Computed values

With PBEsol, we obtain for tetragonal AlNaTe₂ in I4/mcm (at 1 GPa) a cell volume per atom of 27.0 Å³/atom.

With HSE06+D3(BJ)-ATM, we obtain for orthorhombic Ti₂ZrBa₃O₉ in Amm2 (+1% biaxial strain in the (001) plane) a calculated Eg (direct) of 3.799 eV.

Calculations on SrLaInO4 in I4mm with PBEsol (remark: without LO-TO splitting) yield a highest phonon wavenumber at q = 0 (without LO–TO splitting) of 704 1/cm.

Calculations on orthorhombic InCu₃Sr₂O₇ in Pmmm (+2% uniaxial strain along [001]) with PBE yield a cell volume per atom of 12.8 Å³/atom.

With revPBE, we obtain for tetragonal Al₃Ru in P4₂/mnm (remark: doubtful: the gap is so narrow that the bands may be crossed or inverted) a calculated band gap Eg of 0.13 eV.

With LDA, we obtain for monoclinic ZrHf₄O₁₀ in C2/m (at 10 GPa) a calculated band gap Eg of 3.59 eV.

Calculations on rhombohedral Fe₂LaPbO₆ in R32 with revTPSS (remark: doubtful: it includes the strain energy of another functional's geometry) yield a formation enthalpy of -1.84 eV per atom.

Calculations on cubic Zn₃Ni₂Si in Fd3̄m (at 6 GPa) with PBE yield an a-axis length of 10.59 Å, a ρ of 7.645 g/cc, a ⟨dNN⟩ of 2.386 Å, a smallest first-neighbour distance of zinc of 2.461 Å, a maximum first-shell Zn–neighbour separation r_max of 2.814 Å and a relative volume change of -4.024 %. When Zn3Ni2Si (eta (unfilled Ti2Ni type), Fd-3m) at ambient pressure is measured, a = 10.718 Å.

Calculations on Ba3Hf2SnO9 in P-3m1 with r2SCAN yield a calculated Eg (direct) of 5.145 eV.

Calculations on rhombohedral MnB₂ZrO₆ in R3̄ with PBEsol (remark: doubtful) yield a hole conductivity effective mass (directional harmonic mean) of 1.644 m_e.

With PBE, we obtain for orthorhombic IrMo₂VO₈ in Imm2 (at 10 GPa) a N(E) within ~0.4 eV of EF of 0.338 states/eV per atom.

Calculations on hexagonal InBNP in P6̄m2 with PBE+D3 yield a cell volume per atom of 18.0 Å³/atom.

Calculations on cubic PbCsBr₃ with r2SCAN yield an a-axis length of 5.934 Å, a ρ of 4.609 g/cc and a ⟨dNN⟩ of 3.213 Å. When PbCsBr3 (Pm-3m) is measured, a = 5.874 Å (cubic perovskite). When PbCsBr3 (orthorhombic, Pnma) is measured, the density is 4.87 g/cm³ (300 K).

Calculations on trigonal CoMgO₂ in P3m1 (on the lattice of MgMnO2) with PBE yield an elastic modulus C44 of 37.17 GPa and a maximum local spin moment of 2.541 μB.

Calculations on hexagonal BAl₃C₃ in P6₃/mmc with PBEsol yield a ρ of 3.051 g/cc, a ⟨dNN⟩ of 1.977 Å, an a-axis length of 3.225 Å, a c-axis lattice parameter of 15.44 Å and a mean distance d_avg of the 6 nearest atoms from the B site of 2.172 Å. Experimentally, BAl3C3 (phase not stated) has a density of 2.58 g/cm³ (ceramic).

With GFN1-xTB (tight binding), we obtain for rhombohedral Ge₁₃Si in R3m (remark: doubtful: the gap is so narrow that the bands may be crossed or inverted) a calculated band gap Eg of 0.02 eV.